formula	symmetry	theory	remark	formation energy referenced to the R3 phases of Co$_{3}$PtSi$_{4}$ and Co$_{3}$NiSi$_{4}$ [meV/atom]
Co$_{6}$NiPtSi$_{8}$	#146	DFT-r2SCAN	doubtful: it includes the strain energy of another functional's geometry	1.836